According to evGW0, AsO₂ (Pnma) has a calculated band gap of 7.12 eV.